DFT results

At the r2SCAN meta-GGA level, LaMg2InSn (Cmcm, no. 63) shows an imaginary dielectric function ε_2 (interband only) at 0.5 eV of 37, an imaginary dielectric function ε_2 (interband only) at 0.75 eV of 45, an imaginary dielectric function ε_2 (interband only) at 1 eV of 57, an imaginary dielectric function ε_2 (interband only) at 1.25 eV of 53, an imaginary dielectric function ε_2 (interband only) at 1.5 eV of 35 and an imaginary dielectric function ε_2 (interband only) at 2 eV of 24.
According to r2SCAN meta-GGA, YbHgF4 (P4/mmm, no. 123) has an imaginary dielectric function ε_2 (interband only) at 0.5 eV of 0.14, an imaginary dielectric function ε_2 (interband only) at 0.75 eV of 0.01, an imaginary dielectric function ε_2 (interband only) at 1 eV of 0.43, an imaginary dielectric function ε_2 (interband only) at 1.25 eV of 0.42, an imaginary dielectric function ε_2 (interband only) at 1.5 eV of 0.25 and an imaginary dielectric function ε_2 (interband only) at 2 eV of 0.59.
According to r2SCAN meta-GGA, LaAlGe2 (Cmcm, no. 63) has an imaginary dielectric function ε_2 (interband only) at 0.5 eV of 43, an imaginary dielectric function ε_2 (interband only) at 0.75 eV of 31, an imaginary dielectric function ε_2 (interband only) at 1 eV of 25, an imaginary dielectric function ε_2 (interband only) at 1.25 eV of 26, an imaginary dielectric function ε_2 (interband only) at 1.5 eV of 23 and an imaginary dielectric function ε_2 (interband only) at 2 eV of 22.
According to r2SCAN meta-GGA, Zr2NiPd (Amm2) has an imaginary dielectric function ε_2 (interband only) at 3 eV of 16 and an imaginary dielectric function ε_2 (interband only) at 5 eV of 11.
At the r2SCAN meta-GGA level, Pt3InSb2 (Cmcm, no. 63) shows an imaginary dielectric function ε_2 (interband only) at 3 eV of 8.6 and an imaginary dielectric function ε_2 (interband only) at 5 eV of 8.2.
At the r2SCAN meta-GGA level, CaSn (I4/mmm) shows an imaginary dielectric function ε_2 (interband only) at 3 eV of 11 and an imaginary dielectric function ε_2 (interband only) at 5 eV of 6.5.
At the r2SCAN+rVV10 level, LaYPSe (R3m, no. 160) shows an imaginary dielectric function ε_2 (interband only) at 0.5 eV of 4.2, an imaginary dielectric function ε_2 (interband only) at 0.75 eV of 8.5, an imaginary dielectric function ε_2 (interband only) at 1 eV of 4.6, an imaginary dielectric function ε_2 (interband only) at 1.25 eV of 2.0, an imaginary dielectric function ε_2 (interband only) at 1.5 eV of 1.1 and an imaginary dielectric function ε_2 (interband only) at 2 eV of 0.83.
According to r2SCAN meta-GGA, Fe3Co4 (R-3m, no. 166) has an imaginary dielectric function ε_2 (interband only) at 3 eV of 20 and an imaginary dielectric function ε_2 (interband only) at 5 eV of 4.7.
According to r2SCAN meta-GGA, Y2Pt3Al4Ge (P-4m2, no. 115) has an imaginary dielectric function ε_2 (interband only) at 0.5 eV of 61, an imaginary dielectric function ε_2 (interband only) at 0.75 eV of 45, an imaginary dielectric function ε_2 (interband only) at 1 eV of 41, an imaginary dielectric function ε_2 (interband only) at 1.25 eV of 23, an imaginary dielectric function ε_2 (interband only) at 1.5 eV of 17 and an imaginary dielectric function ε_2 (interband only) at 2 eV of 17.
At the r2SCAN meta-GGA level, TaAgAu4 (P4/mmm, no. 123) shows an imaginary dielectric function ε_2 (interband only) at 3 eV of 12 and an imaginary dielectric function ε_2 (interband only) at 5 eV of 6.1.
At the r2SCAN meta-GGA level, Mg4Zn3 (I4/mmm, no. 139) shows an imaginary dielectric function ε_2 (interband only) at 0.5 eV of 103, an imaginary dielectric function ε_2 (interband only) at 0.75 eV of 64, an imaginary dielectric function ε_2 (interband only) at 1 eV of 49, an imaginary dielectric function ε_2 (interband only) at 1.25 eV of 54, an imaginary dielectric function ε_2 (interband only) at 1.5 eV of 37 and an imaginary dielectric function ε_2 (interband only) at 2 eV of 16.
According to r2SCAN meta-GGA, La2PtZn3 (Pmm2, no. 25) has an imaginary dielectric function ε_2 (interband only) at 3 eV of 7.6 and an imaginary dielectric function ε_2 (interband only) at 5 eV of 6.2.
At the r2SCAN meta-GGA level, Re3N (P-6m2) shows an imaginary dielectric function ε_2 (interband only) at 0.5 eV of 13, an imaginary dielectric function ε_2 (interband only) at 0.75 eV of 14, an imaginary dielectric function ε_2 (interband only) at 1 eV of 19, an imaginary dielectric function ε_2 (interband only) at 1.25 eV of 24, an imaginary dielectric function ε_2 (interband only) at 1.5 eV of 23 and an imaginary dielectric function ε_2 (interband only) at 2 eV of 16.
At the r2SCAN meta-GGA level, YNi2GeP (I4mm, no. 107) shows an imaginary dielectric function ε_2 (interband only) at 0.5 eV of 37, an imaginary dielectric function ε_2 (interband only) at 0.75 eV of 32, an imaginary dielectric function ε_2 (interband only) at 1 eV of 21, an imaginary dielectric function ε_2 (interband only) at 1.25 eV of 14, an imaginary dielectric function ε_2 (interband only) at 1.5 eV of 13 and an imaginary dielectric function ε_2 (interband only) at 2 eV of 13.
According to r2SCAN meta-GGA, La4PtAg3 (Pmm2) has an imaginary dielectric function ε_2 (interband only) at 3 eV of 7.6 and an imaginary dielectric function ε_2 (interband only) at 5 eV of 5.0.
At the r2SCAN meta-GGA level, ScMn2Al (P4mm, no. 99) shows an imaginary dielectric function ε_2 (interband only) at 3 eV of 11 and an imaginary dielectric function ε_2 (interband only) at 5 eV of 8.6.
According to r2SCAN meta-GGA, Ta3W3B4 (Amm2) has an imaginary dielectric function ε_2 (interband only) at 0.5 eV of 49, an imaginary dielectric function ε_2 (interband only) at 0.75 eV of 48, an imaginary dielectric function ε_2 (interband only) at 1 eV of 40, an imaginary dielectric function ε_2 (interband only) at 1.25 eV of 34, an imaginary dielectric function ε_2 (interband only) at 1.5 eV of 27 and an imaginary dielectric function ε_2 (interband only) at 2 eV of 23.
According to r2SCAN meta-GGA, La3IrZn3 (C2/m) has an imaginary dielectric function ε_2 (interband only) at 3 eV of 11 and an imaginary dielectric function ε_2 (interband only) at 5 eV of 5.7.
According to r2SCAN meta-GGA, Y2Rh5Sb2 (P4/mmm, no. 123) has an imaginary dielectric function ε_2 (interband only) at 3 eV of 10 and an imaginary dielectric function ε_2 (interband only) at 5 eV of 7.5.
According to r2SCAN+rVV10, KCd4Sb3 (R-3m, no. 166) has an imaginary dielectric function ε_2 (interband only) at 0.5 eV of 0.77, an imaginary dielectric function ε_2 (interband only) at 0.75 eV of 0.73, an imaginary dielectric function ε_2 (interband only) at 1 eV of 5.0, an imaginary dielectric function ε_2 (interband only) at 1.25 eV of 13, an imaginary dielectric function ε_2 (interband only) at 1.5 eV of 9.9 and an imaginary dielectric function ε_2 (interband only) at 2 eV of 7.5.
According to r2SCAN+rVV10, Sr3As (R-3m, no. 166) has an imaginary dielectric function ε_2 (interband only) at 3 eV of 3.9 and an imaginary dielectric function ε_2 (interband only) at 5 eV of 3.4.
At the r2SCAN meta-GGA level, Y2PdAg (Fm-3m) shows an imaginary dielectric function ε_2 (interband only) at 3 eV of 4.9 and an imaginary dielectric function ε_2 (interband only) at 5 eV of 7.5.
At the r2SCAN+rVV10 level, CuNi2Te3 (P21/m, no. 11) shows an imaginary dielectric function ε_2 (interband only) at 3 eV of 6.1 and an imaginary dielectric function ε_2 (interband only) at 5 eV of 7.7.
According to r2SCAN meta-GGA, Sc3HfPt2 (Pmc21) has an imaginary dielectric function ε_2 (interband only) at 3 eV of 9.9 and an imaginary dielectric function ε_2 (interband only) at 5 eV of 11.
At the r2SCAN meta-GGA level, ZnInGa2 (P21/m) shows an imaginary dielectric function ε_2 (interband only) at 3 eV of 7.7 and an imaginary dielectric function ε_2 (interband only) at 5 eV of 1.5.
According to r2SCAN meta-GGA, RhAgZn6 (Pmm2, no. 25) has an imaginary dielectric function ε_2 (interband only) at 0.5 eV of 73, an imaginary dielectric function ε_2 (interband only) at 0.75 eV of 46, an imaginary dielectric function ε_2 (interband only) at 1 eV of 29, an imaginary dielectric function ε_2 (interband only) at 1.25 eV of 24, an imaginary dielectric function ε_2 (interband only) at 1.5 eV of 22 and an imaginary dielectric function ε_2 (interband only) at 2 eV of 17.
According to r2SCAN meta-GGA, Cu3Au2Zn4 (C2/m, no. 12) has an imaginary dielectric function ε_2 (interband only) at 3 eV of 9.0 and an imaginary dielectric function ε_2 (interband only) at 5 eV of 4.8.
At the r2SCAN meta-GGA level, NbAl2 (Cmcm) shows an imaginary dielectric function ε_2 (interband only) at 3 eV of 13 and an imaginary dielectric function ε_2 (interband only) at 5 eV of 15.
At the r2SCAN meta-GGA level, MoRh2Cu (Pmmn, no. 59) shows an imaginary dielectric function ε_2 (interband only) at 3 eV of 33 and an imaginary dielectric function ε_2 (interband only) at 5 eV of 8.4.
According to r2SCAN meta-GGA, Ag5SbSe5 (C2/m, no. 12) has an imaginary dielectric function ε_2 (interband only) at 0.5 eV of 38, an imaginary dielectric function ε_2 (interband only) at 0.75 eV of 23, an imaginary dielectric function ε_2 (interband only) at 1 eV of 11, an imaginary dielectric function ε_2 (interband only) at 1.25 eV of 7.6, an imaginary dielectric function ε_2 (interband only) at 1.5 eV of 9.2 and an imaginary dielectric function ε_2 (interband only) at 2 eV of 9.5.
According to r2SCAN meta-GGA, VFe4Co (P4/mmm) has an imaginary dielectric function ε_2 (interband only) at 3 eV of 24 and an imaginary dielectric function ε_2 (interband only) at 5 eV of 6.4.
According to r2SCAN meta-GGA, LaPdScSe3 (P21/m, no. 11) has an imaginary dielectric function ε_2 (interband only) at 0.5 eV of 0.41, an imaginary dielectric function ε_2 (interband only) at 0.75 eV of 0.75, an imaginary dielectric function ε_2 (interband only) at 1 eV of 2.0, an imaginary dielectric function ε_2 (interband only) at 1.25 eV of 2.5, an imaginary dielectric function ε_2 (interband only) at 1.5 eV of 3.2 and an imaginary dielectric function ε_2 (interband only) at 2 eV of 7.8.